r2SCAN shifted to the HSE06 gap run on Rb3(B12H12)I (R-3m) finished: ordinary refractive index at 589 nm = 1.80, RI at 589 nm (along c) = 1.79